Calculations on VPd₄Al [P4/mmm] with DFT (r2SCAN) yield a permittivity at 633 nm (ε1) of -10 and a permittivity at 633 nm (ε2) of 19.

With r2SCAN with spin–orbit coupling, we obtain for CsSnBi [P63mc] a valence spin splitting of 190 meV, a conduction spin splitting of 37 meV and a conduction spin splitting coefficient α of 0.22 eV Å.

With DFT (r2SCAN), we obtain for SrRhTeO6 [P-31c] an energy above hull of 9 meV/atom, a cohesive energy of 4.57 eV/atom, a density of 5.42 g/cm³ and a formation energy with spin-orbit coupling of -1.612 eV/atom.

Calculations on Yb5Ni4Sn10 [P4/mbm] with DFT (r2SCAN) yield a calculated band gap of 0.0 eV.

With DFT (r2SCAN), we obtain for Y₂MnIr₄Ge₃ [P-4m2] a calculated band gap with spin-orbit coupling of 0.00 eV.

With DFT (r2SCAN), we obtain for V₁₂Al₃Ge [Pmmm] an electrons per atom (filled shells, Ge 4p) of 3.3 and a band centre from the Fermi level (filled shells, Ge 4p) of -3.62 eV.

Calculations on C₂₂H₂₇Cl₂NSn [C2] with r2SCAN+rVV10 yield an electrons per atom (filled shells, N 2p) of 2.3, a band centre from the valence band top (filled shells, N 2p) of -5.97 eV, an electrons per atom (filled shells, H 1s) of 0.7, a band centre from the valence band top (filled shells, H 1s) of -5.05 eV, an electrons per atom (filled shells, Sn 5s) of 1.1 and a band centre from the valence band top (filled shells, Sn 5s) of -6.28 eV.

With DFT (r2SCAN), we obtain for SrMnFeC₂ [I-4m2] a formation energy of 0.0 eV per atom.